With PBEsol ΔSCF on r²SCAN+rVV10 geometries, we obtain for a Ga atom (in CH3Ga; bonded to C, and to 3 O of the surface) of reacted GaMe3 (split into CH3Ga (on O) and 2 × CH3 (on Al)) on clean (0001) face of Al2O3 in the alpha phase (adsorbed at an areal density of 0.73/nm²) (remark: not checked against measurements; other products may be lower) a XPS shift ΔEB of Ga 2p3/2 relative to Ga with 3 C neighbours in trimethylgallium vapour of -0.31 eV.
With DFT (r2SCAN), we obtain for interstitial Na at the intrinsic stacking fault on (111) in GaN in F-43m (charge +1) a net atomic charge of Na from Bader analysis, lowest-energy site in the fault of 0.79 e, a nearest-neighbour distance of Na at the lowest-energy site in the fault of 2.129 Å, a Bader charge of Na far from the fault of 0.77 e and a dNN(Na) far from the fault of 2.02 Å.
Calculations on the abstraction SiH2(CH3)2(g) + OH(g) → SiH(CH3)2(g) + H2O(g) with PBE0-D3(BJ)//ωB97X-D3(BJ) yield an enthalpy change of the reaction at 298 K of -106.1 kJ mol⁻¹.
With transition-state theory on optB88-vdW//r²SCAN+rVV10 (no better than guessing on published processes), we obtain for the initial uptake of HfCl4 after the inhibitor butylphosphonic acid (100 Pa; a layer with a one-molecule gap in each cell wherever it stays) on clean copper (111) versus OH-terminated amorphous Ta2O5 (4.7 OH/nm²) (partial pressure of the precursor: 10 Pa) (remark: r2SCAN+rVV10 missed its lab check on sticking probabilities; first steps on ideal surfaces, not a film's selectivity; one patch of a glass that a learned potential made; the slab has a lower form; this approach missed its lab check on selectivity; uptake on Cu(111) is rough; uptake on Ta2O5 is rough) an orders of magnitude by which uptake on Cu(111) is faster than on Ta2O5 at 150 °C of -10.4, an orders of magnitude by which uptake on Cu(111) is faster than on Ta2O5 at 250 °C of -9.2 and an orders of magnitude by which uptake on Cu(111) is faster than on Ta2O5 at 350 °C of -8.4.